formula  space group  system  method  remark  result  observed
FeO (iron(II) oxide)  Cmcm  -  DFT-PBEsol  -  crystal density 5.540 g cm⁻³; mean nearest-neighbour (NN) spacing 1.965 angstrom; a 3.444 angstrom; b lattice parameter 5.966 angstrom; c lattice constant 4.193 angstrom; average of the 4 shortest interatomic distances from the Fe site 2.026 angstrom  FeO (wüstite, Fm-3m): density = 5.7 g/cm³
Sc2O3 (scandium oxide)  Immm  -  DFT-r2SCAN  -  crystal density 3.654 g cm⁻³; mean nearest-neighbour (NN) spacing 2.109 angstrom; a 3.123 angstrom; b lattice parameter 4.047 angstrom; c lattice constant 9.917 angstrom; average of the 6 shortest interatomic distances from the Sc site 2.121 angstrom  Sc2O3 (cubic, Ia-3): density = 3.86 g/cm³ (293 K)
NaLuBi2O6  R3  -  DFT-r2SCAN  -  crystal density 8.064 g cm⁻³; mean nearest-neighbour (NN) spacing 2.177 angstrom; a 5.719 angstrom; c lattice constant 15.53 angstrom; average of the 6 shortest interatomic distances from the Lu site 2.230 angstrom  -
Ru3Al5  P-6m2  -  DFT-r2SCAN  -  crystal density 6.293 g cm⁻³; mean nearest-neighbour (NN) spacing 2.566 angstrom; a 2.875 angstrom; c lattice constant 16.15 angstrom; average of the 12 shortest interatomic distances from the Ru site 2.707 angstrom  -
Mg2B3  C2/m  -  DFT-PBEsol  -  crystal density 2.037 g cm⁻³; mean nearest-neighbour (NN) spacing 1.896 angstrom; a 5.009 angstrom; b lattice parameter 4.934 angstrom; c lattice constant 5.374 angstrom; lattice parameter β (conventional cell) 95.92 deg  -
Zr4WCr  P4/mmm  -  DFT-r2SCAN  -  crystal density 8.175 g cm⁻³; mean nearest-neighbour (NN) spacing 2.896 angstrom; a 3.395 angstrom; c lattice constant 10.58 angstrom; average of the 14 shortest interatomic distances from the Zr site 3.194 angstrom  -
HfFeIrAl  F-43m  -  DFT-r2SCAN  -  crystal density 12.98 g cm⁻³; mean nearest-neighbour (NN) spacing 2.661 angstrom; a 6.146 angstrom; average of the 8 shortest interatomic distances from the Al site 2.661 angstrom  -
Ba2PdCu  Amm2  -  DFT-PBEsol  -  crystal density 6.233 g cm⁻³; mean nearest-neighbour (NN) spacing 2.916 angstrom; a 4.551 angstrom; b lattice parameter 4.436 angstrom; c lattice constant 11.73 angstrom; average of the 2 shortest interatomic distances from the Pd site 2.640 angstrom  -
Ni2MnCu  C2/c  -  DFT-r2SCAN  not the ground state  crystal density 8.450 g cm⁻³; mean nearest-neighbour (NN) spacing 2.464 angstrom; a 5.078 angstrom; b lattice parameter 10.12 angstrom; c lattice constant 4.400 angstrom; lattice parameter β (conventional cell) 124.9 deg  -
rammelsbergite (NiAs2)  Pnnm  -  DFT-r2SCAN  -  crystal density 7.099 g cm⁻³; mean nearest-neighbour (NN) spacing 2.348 angstrom; a 4.746 angstrom; b lattice parameter 5.770 angstrom; c lattice constant 3.563 angstrom; average of the 4 shortest interatomic distances from the As site 2.394 angstrom  density = 7.1 g/cm³ (rammelsbergite, specific gravity of natural mineral, ±0.1), a = 4.79 Å (oP6, on the paper's own axes)
MoPtNi2  Pmm2  -  DFT-r2SCAN  -  crystal density 13.17 g cm⁻³; mean nearest-neighbour (NN) spacing 2.547 angstrom; a 2.693 angstrom; b lattice parameter 4.256 angstrom; c lattice constant 4.492 angstrom; average of the 12 shortest interatomic distances from the Pt site 2.641 angstrom  -
Y2BiO2  I4/mmm  uniaxial strain ε = +4.5% along [100]  DFT-r2SCAN  doubtful: the k-mesh, or the interpolation on it, may be too coarse  crystal density 6.802 g cm⁻³; shortest Y nearest-neighbour distance 2.201 angstrom; average lateral strain -1.558 %  -
Ag6S2Se  I4/mmm  -  DFT-r2SCAN  -  crystal density 7.133 g cm⁻³; mean nearest-neighbour (NN) spacing 2.690 angstrom; a 4.409 angstrom; c lattice constant 18.93 angstrom; first-shell ⟨d⟩ at the Ag site 2.929 angstrom  -
Sc6In2O  Fm-3m  -  DFT-r2SCAN  -  crystal density 4.736 g cm⁻³; mean nearest-neighbour (NN) spacing 2.428 angstrom; a 8.974 angstrom; average of the 12 shortest interatomic distances from the In site 3.173 angstrom  -
Cd2SnPbPSb3  P1  -  DFT-r2SCAN  -  crystal density 5.929 g cm⁻³; mean nearest-neighbour (NN) spacing 2.677 angstrom; a 6.407 angstrom; b lattice parameter 6.474 angstrom; c lattice constant 7.807 angstrom; average distance from Sn to its 4 nearest neighbors 2.762 angstrom  -
BaGe2O5  C2/c  -  DFT-HSE06  -  crystal density 5.826 g cm⁻³; mean nearest-neighbour (NN) spacing 1.887 angstrom; a 6.949 angstrom; b lattice parameter 9.234 angstrom; c lattice constant 6.983 angstrom; lattice parameter β (conventional cell) 112.7 deg  -